Simulation summary

## LiRuIn2 (Fm-3m)
SevenNet-0 (machine-learned potential) results
remark: without LO-TO splitting
highest phonon wavenumber at q = 0 (without LO–TO splitting): 239 cm-1

## H2CdO2 (P-3m1), -1.5% uniaxial strain along [0001]
DFT-LDA results
average high-frequency dielectric constant: 3.742
n_avg (long-wavelength limit, mean over directions): 1.934
optical birefringence (extraordinary minus ordinary): -0.233
wavenumber of the lowest-lying optical phonon at the Brillouin zone centre (negative if imaginary): 257.8 cm-1
experiment: unstrained H2CdO2 (P-3m1): refractive index 1.802 (at 589 nm, in the basal plane)

## Pb3PtS8 (R-3m)
PET-MAD-S 1.6 (machine-learned potential) results
bulk modulus B: 38 GPa

## Fe3RuV2P12 (P2/m)
GGA-PBE results
maximum atom-resolved spin moment: 0.710 μ_B